Computed values

| Crystal | Symmetry | Theory | Result |
|---|---|---|---|
| intermetallic YMgAl | Imma | r²SCAN | ⟨q_Bader⟩(Y) 1.31 e; ⟨q_Bader⟩(Mg) 1.19 e; ⟨q_Bader⟩(Al) -2.50 e |
| Sc3Co8In | P3m1 | r²SCAN | μ_0M_s 0.78 T; P(EF) -41 % |
| RhV2S4 | C2/m | r²SCAN | mean atomic spin moment of vanadium including its induced spin density 1.82 μ_B |
| CaRb2BrCl3 | Immm | r2SCAN+rVV10 | conduction-band effective mass 0.46 m0 |
| KLiMnS2 (potassium lithium manganese sulfide) | I-4m2 | r²SCAN | conduction-band effective mass 2.50 m0 |
| NdCuGe2 (neodymium copper germanide) | Cmcm | r²SCAN | intensity reflection coefficient at 450 nm 52 %; intensity reflection coefficient at 550 nm 57 %; intensity reflection coefficient at 633 nm 60 %; intensity reflection coefficient at 650 nm 60 % |
| RbFeBP2O9H | P2_1/c | HSE | calculated minimum direct energy gap 4.19 eV |
| GdSeBr | Pmmn | r2SCAN+rVV10 | DOS effective mass m*_DOS (holes) 2.0 m0; VB effective density of states at room temperature 7.1e+19 per cm³; valence-band separation Ev1 − Ev2 within the VBM spin channel 0.00 eV |